Calculated properties

compound; symmetry; method; result; measured
orthorhombic niobia; Pbam; PBEsol; "density ρ 3.663 g cm⁻³; average nearest-neighbour interatomic distance 1.848 Å; cell parameter a 5.652 Å; lattice constant b 12.03 Å; c lattice constant 3.544 Å; average distance from Nb to its 5 nearest neighbors 1.923 Å"; Nb2O5 (phase not stated): density 4.47 g/cm³ (theoretical (fully dense))
orthorhombic GeSc₂SeTeS₂; Imm2; PBEsol; "density ρ 4.538 g cm⁻³; average nearest-neighbour interatomic distance 2.578 Å; cell parameter a 5.284 Å; lattice constant b 5.519 Å; c lattice constant 10.87 Å; average distance from Te to its 4 nearest neighbors 2.832 Å"; -
monoclinic Hf₄Ta₃NbRe₄; P2/m; PBEsol; "density ρ 16.05 g cm⁻³; average nearest-neighbour interatomic distance 2.800 Å; cell parameter a 5.466 Å; lattice constant b 5.285 Å; c lattice constant 7.501 Å; conventional unit cell angle β 90.07 degrees"; -
hexagonal Ti₁₂In₂GaSn; P-6m2; PBEsol; "density ρ 6.057 g cm⁻³; average nearest-neighbour interatomic distance 2.850 Å; cell parameter a 5.786 Å; c lattice constant 9.384 Å; average distance from Ga to its 12 nearest neighbors 2.866 Å; average distance from Sn to its 12 nearest neighbors 2.901 Å"; -
Si3Ge5; P-43m; PBE; "density ρ 4.124 g cm⁻³; average nearest-neighbour interatomic distance 2.441 Å; cell parameter a 5.648 Å; average distance from Ge to its 4 nearest neighbors 2.452 Å; average distance from Si to its 4 nearest neighbors 2.436 Å"; -
cubic Mo₃SiC₄; P-43m; PBE; "density ρ 6.123 g cm⁻³; average nearest-neighbour interatomic distance 1.945 Å; cell parameter a 4.621 Å; average distance from Si to its 4 nearest neighbors 1.886 Å; average distance from Mo to its 4 nearest neighbors 2.042 Å"; -
SnSi7GeC7; R3m; LDA; "density ρ 4.130 g cm⁻³; average nearest-neighbour interatomic distance 1.937 Å; cell parameter a 6.489 Å; c lattice constant 15.61 Å; average distance from Ge to its 4 nearest neighbors 2.181 Å; average distance from C to its 4 nearest neighbors 1.954 Å"; -
Li3Ga2AlS5O; Cm; PBEsol; "density ρ 3.354 g cm⁻³; average nearest-neighbour interatomic distance 2.292 Å; cell parameter a 5.896 Å; lattice constant b 10.27 Å; c lattice constant 6.285 Å; conventional unit cell angle β 108.9 degrees"; -
monoclinic HfTaSi₄; C2/m; r2SCAN; "density ρ 8.421 g cm⁻³; average nearest-neighbour interatomic distance 2.524 Å; cell parameter a 14.36 Å; lattice constant b 3.601 Å; c lattice constant 7.199 Å; conventional unit cell angle β 90.05 degrees"; -
monoclinic InGaAl₂O₆; Cm; PBEsol; "density ρ 5.123 g cm⁻³; average nearest-neighbour interatomic distance 1.850 Å; cell parameter a 12.32 Å; lattice constant b 3.069 Å; c lattice constant 5.894 Å; conventional unit cell angle β 103.3 degrees"; -
YBiSbO4Br; I4/mmm; PBEsol; "density ρ 7.147 g cm⁻³; average nearest-neighbour interatomic distance 2.320 Å; cell parameter a 5.401 Å; c lattice constant 17.96 Å; average distance from Bi to its 4 nearest neighbors 2.268 Å; average distance from Sb to its 4 nearest neighbors 2.122 Å"; -
rhombohedral ScInGe₂Sb₂Te₈; R3m; rev-vdW-DF2; "density ρ 6.178 g cm⁻³; average nearest-neighbour interatomic distance 2.938 Å; cell parameter a 4.244 Å; c lattice constant 81.11 Å; average distance from Sc to its 6 nearest neighbors 2.951 Å; average distance from In to its 6 nearest neighbors 3.014 Å"; -